crystal, system, method, ground-state q_Bader(Cu) [e], "Q_Bader of Cu (final state, incl. core-hole charge) [e]"
clean Cu(100), "surface Cu atom (bonded to 8 Cu, and to B and Cl of the adsorbate; 0.1 Å above the adsorbate-free surface's top heavy atom; one of 2 alike) beside intact adsorbed BCl3, adsorbed at a surface density of 0.99 × 10¹⁴ per cm²", r2SCAN on r2SCAN+rVV10 geometries, 0.11, 0.60